First-principles data

[PBEsol] CoNiGe2Si2(11-20) surface in R3m, #160, 7.8 Å film: average nearest-neighbour interatomic distance = 2.341 Å, geometric slab thickness excluding atomic radii = 6.110 Å, minimum atomic pair distance r_min = 2.276 Å
[PBE] In2Ga2P3As in R3m, (11-20) surface, 8.2 Å film: average nearest-neighbour interatomic distance = 2.436 Å, geometric slab thickness excluding atomic radii = 7.204 Å, minimum atomic pair distance r_min = 2.350 Å
[PBE] K in Im-3m, (111) surface, 16.8 Å film: average nearest-neighbour interatomic distance = 4.469 Å, geometric slab thickness excluding atomic radii = 14.91 Å, minimum atomic pair distance r_min = 4.454 Å
[PBEsol] C54 TiSi2 in Fddd, (010) surface, 8.2 Å film: average nearest-neighbour interatomic distance = 2.492 Å, geometric slab thickness excluding atomic radii = 7.079 Å, minimum atomic pair distance r_min = 2.481 Å